Simulation summary

We ran HSE06+D3(BJ) on MgAcGeBr (R-3m) (1.5 GPa) and found that its computed bandgap energy is 1.30 eV.
When Ge3H12GaN (R3m) is calculated with r2SCAN, the computed bandgap energy is 4.76 eV.
We ran r2SCAN on B19 TiPd (Pmma) and found that its DOS within ~0.2 eV of EF is 1.050 states/eV per atom and its mean Fermi velocity ⟨vF⟩ is 3.224 10⁵ m/s.
When Hg2Zn3Se2Te3 (R3m) (on the lattice of Cd2Zn3Se2Te3) is calculated with M06-SX, the computed bandgap energy is 0.39 eV.